First-principles data

Formula, Symmetry, Case, Theory, Result
nickel monosilicide (NiSi), -, "(100) surface slab, thickness ≈ 8 Å", DFT-LDA, vacuum work function 5.03 eV
CrB-type NbB, Cmcm, "(001) surface, 6.3 Å film", DFT (PBE), surface formation energy 3.24 J/m^2